{"formula": "Au2LaO6Sc", "sg": "P2/m", "xc": "r²SCAN", "mean distance d_avg of the 4 nearest atoms from the La site [Å]": 2.287}